Task: estimate the DFT-PBEsol result for IrNiCu5 (Cm).
Answer: V/N 11.7 Å^3/atom

Q: What does DFT-PBEsol give for InGa6P7 (I-4m2) (-1% (110) biaxial strain)?
A: The m_h* (harmonic average over directions) is 0.219 m0, the strain energy E_s is 1.916 meV/atom and the mean in-plane stress σ_∥ (positive = tensile) is -1.381 GPa.

Task: estimate the G0W0+BSE result for C6H2B2Cl2S4 (P-1) (at a pressure of 2 GPa).
Answer: binding energy of the lowest Q = 0 exciton 1.019 eV, excitation energy of the lowest-lying bright excitonic state 3.715 eV and refractive index at λ = 589 nm from the Bethe–Salpeter equation 2.063

Task: estimate the DFT-r2SCAN result for Ti5Ni3Pd3Al (Imm2) (at a pressure of 6 GPa).
Answer: N(E) within ~0.4 eV of E_F 1.007 states/eV per atom